Simulation summary

Zr2CoNi (space group P21/m), (100) surface, 9.8 Å film; HSE12 (remark: doubtful: it includes the strain energy of another functional's geometry); surface energy per unit area: 1.63 J m-2
ScHfAu4 (space group P4/mmm), (110) surface, 5.0 Å film; GGA-PBEsol; surface energy per unit area: 1.32 J m-2